DFT results

* 4H-SiC, Tc_Si center, 4H polytype, charge +1, spin 1, on the quasi-cubic site of Si, about C3v symmetry, nucleus: C with 4 Si at 1.87 to 1.89 Å, 4.38 Å from the atom with the most spin, mean of 6 alike: PBEsol on HSE06 geometries isotropic ¹³C hyperfine coupling a 1.11 MHz, axial ¹³C hyperfine coupling b (A∥ = a + 2b) 0.41 MHz, net spin on the atom (in its Voronoi cell) 0.005 electrons
* cubic C (#227), Ge_C-N_C pair, charge 0, spin 1/2, about Cs symmetry, nucleus: C with 4 C at 1.53 to 1.55 Å, 2.34 Å from the atom with the most spin, mean of 2 alike: HSE06 isotropic ¹³C hyperfine coupling a 40.8 MHz, axial ¹³C hyperfine coupling b (A∥ = a + 2b) 3.38 MHz, net spin on the atom (in its Voronoi cell) 0.032 electrons, net s spin on the atom (in its PAW sphere) 0.006 electrons, net p spin on the atom (in its PAW sphere) 0.015 electrons